First-principles data

Q: What does r2SCAN give for the (010) surface of Cd2InAsS2 (Imm2)?
A: The VBM depth below vacuum is 5.43 eV.

Task: estimate the derived from AMSET without the carriers' screening of phonons (r2SCAN's bands fitted to HSE06's, with spin-orbit coupling), and from the phonons' Boltzmann equation (r2SCAN) result for antiperovskite Ca3BiN (Pm-3m).
Answer: p-type zT_max at 900 K with κ_lat extrapolated from 300 K 0.33

Task: estimate the r2SCAN result for ZnSb2 (P41212) (temperature: 600, carriers: electrons, doping: 19).
Answer: Fröhlich scattering rate for electrons in the pristine material at 600 K 13.7 per ps, electron DP constant 1.5 eV, clamped-ion permittivity ε_∞ used for AMSET transport calculations 12.9, low-frequency dielectric constant used as input to AMSET 13.6, effective polar-mode energy E_po 20 meV and longitudinal (P-wave) modulus fed into AMSET 77 GPa

Q: What does DD-RSH-CAM with spin-orbit coupling give for AlO2Tl (R32, rhombohedral)?
A: The calculated bandgap energy is 3.65 eV.

Task: estimate the r2SCAN+rVV10 result for β-strontium carbodiimide.
Answer: calculated minimum vertical gap between the valence and conduction bands 4.42 eV

Q: What does r2SCAN give for the (11-20) surface of rhombohedral BaCeO3 (R-3c)?
A: The γ_surf is 0.89 J/m2.

Q: What does r2SCAN give for Hf2MgN3 (C2/m, monoclinic)?
A: The D_calc is 10.42 g/cm3, the energy above the convex hull of competing phases is 29 meV/atom, the crystal binding energy relative to isolated atoms is 6.55 eV atom⁻¹ and the D(E_F) is 0.21 per eV per atom.

Task: estimate the PBEsol result for Na4OPd2 (C2/c, monoclinic).
Answer: formation energy per atom -0.49 eV atom⁻¹

Q: What does r2SCAN+rVV10 give for TlNbI4Br2 (P1)?
A: The net magnetization is 0.00 μB/atom.

Task: estimate the r2SCAN result for Zr3CuSi3As3 (P4/nmm).
Answer: formation energy per atom -0.77 eV atom⁻¹

Task: estimate the r2SCAN result for BaF6Mn (R-3m, rhombohedral).
Answer: elastic shear modulus 27 GPa and tensile modulus 71 GPa

Q: What does r2SCAN+rVV10 give for TmTh2Pt2AgSn3 (Amm2)?
A: The bulk elastic modulus is 112 GPa.

Task: estimate the a learned potential, harmonic, on a structure that the potential relaxed and DFT didn't result for CsAuGe2Cl6 (Pa-3).
Answer: lowest Γ-point optical phonon frequency from a machine-learned potential (negative if imaginary) 24 1/cm, ω_max(Γ) (MLIP, no LO-TO splitting) 405 1/cm, phonon ω_min over cell-doubling q (ML potential, < 0 if imaginary) 18 1/cm, largest imaginary phonon frequency from a machine-learning potential (given as negative, 0 if none) 0 1/cm, highest phonon frequency from a machine-learned interatomic potential 405 1/cm and ⟨ω_ph⟩ (ML potential) 154 1/cm

Q: What does r2SCAN give for AuDyIrLu(211) (F-43m, cubic)?
A: The γ_surf is 1.32 J/m2.

Task: estimate the r2SCAN result for Au2O4Zn (C2/m, monoclinic) (temperature: 300).
Answer: max. principal κ_L (300 K, BTE, r2SCAN) 12.95 W/m·K, direction-averaged phonon thermal conductivity of the isotopically pure crystal at room temperature from the Boltzmann transport equation with r2SCAN 11.02 W/m·K, Γ_4ph/Γ_total of heat-carrying phonons at room temperature (r2SCAN, BTE) 8.0 %, phonon MFP at 50% of cumulative κ_L at room temperature from the Boltzmann transport equation with r2SCAN 63.8 nm, r2SCAN phonon thermal conductivity in the a direction at room temperature from Boltzmann transport theory 8.87 W/m·K and b-axis κ_l at room temperature obtained by solving the BTE with the r²SCAN functional 12.95 W/m·K

Q: What does r2SCAN+U give for CrVO4 (Cc)?
A: The net magnetization is 0.50 μB/atom.

Task: estimate the r2SCAN+U result for BiCuO2 (Pbca, orthorhombic).
Answer: atomic volume 15.4 Å³/atom

Q: What does strained cells' stresses (r2SCAN+rVV10) give for CsNa2Sn3Sb3 (P3m1) (temperature: 600, bands: hse06, carriers: electrons, doping: 19)?
A: The longitudinal (P-wave) modulus fed into AMSET is 47 GPa.

Q: What does Boltzmann equation in r2SCAN+rVV10, with Zn's mass set to 24.3 give for ordered Mg0.5Zn0.5S (P-4m2, tetragonal) (temperature: 300, mass of: Zn, mass: 24.3)?
A: The relative coherence contribution to the lattice thermal conductivity at room temperature (BTE, r2SCAN, one element's mass changed) is 0.31 %, the four-phonon scattering fraction for heat-carrying modes at room temperature from the Boltzmann transport equation with r2SCAN and an altered atomic mass for one element is 13.4 %, the phonon mean free path at 50% cumulative lattice thermal conductivity at room temperature (BTE, r2SCAN, one element's mass changed) is 82.8 nm, the lattice thermal conductivity along the a axis at room temperature from the Boltzmann transport equation in r2SCAN with the atomic mass of one element changed is 35.38 W/m·K, the phonon thermal conductivity along the b axis at room temperature from r²SCAN Boltzmann transport calculations with the mass of one atomic species modified is 35.38 W/m·K and the r²SCAN Boltzmann transport lattice thermal conductivity κ_lat along c at room temperature with an artificial mass for one element is 31.21 W/m·K.

Q: What does r2SCAN+U give for CrMnO6V (P4_2nm, tetragonal)?
A: The atomic volume is 9.6 Å³/atom.

Task: estimate the Boltzmann equation in r2SCAN result for calcite-type aluminium orthoborate (temperature: 300).
Answer: isotropic average of the lattice thermal conductivity tensor at room temperature (Boltzmann transport, r2SCAN meta-GGA) 44.32 W/m·K, 300 K lattice thermal conductivity (LTC) in the lowest-κ direction from r2SCAN Boltzmann transport calculations 42.54 W/m·K, max/min LTC anisotropy at room temperature (DFT-r2SCAN + BTE) 1.06, ⟨Γ/ω⟩ (phonon BTE, r2SCAN, 300 K) 0.55 % and off-diagonal fraction κ_OD/κ_L at room temperature (BTE, r2SCAN) 1.03 %

Q: What does r2SCAN give for C6LiSi6 (P3m1, trigonal) (temperature: 300)?
A: The direction-averaged phonon thermal conductivity of the isotopically pure crystal at room temperature from the Boltzmann transport equation with r2SCAN is 99.14 W/m·K, the Γ_4ph/Γ_total of heat-carrying phonons at room temperature (r2SCAN, BTE) is 7.6 % and the phonon MFP at 50% of cumulative κ_L at room temperature from the Boltzmann transport equation with r2SCAN is 85.6 nm.

Q: What does r2SCAN+D4 give for AlI2Pt5 (I4/mmm, tetragonal)?
A: The elastic shear modulus is 27 GPa and the tensile modulus is 70 GPa.

Q: What does AMSET without the carriers' screening of phonons (r2SCAN's bands fitted to HSE06's, with spin-orbit coupling) give for YScTe3Se (P-1) (temperature: 600, bands: hse06, carriers: electrons, doping: 19)?
A: The n-type carrier mobility at 600 K computed with AMSET is 20 cm²/Vs, the AMSET-calculated n-type mobility at 600 K along the axis with the second-highest mobility is 1 cm²/Vs, the relative contribution of polar optical phonons to electron scattering in the pure crystal at 600 K is 61 %, the Fröhlich scattering rate for electrons in the pristine material at 600 K is 149.3 per ps, the μ_e (n = 10¹⁹ cm⁻³, 600 K, AMSET) is 19 cm²/Vs and the electron conductivity σ_n at 600 K (10¹⁹ electrons/cm³, AMSET) is 31 S/cm.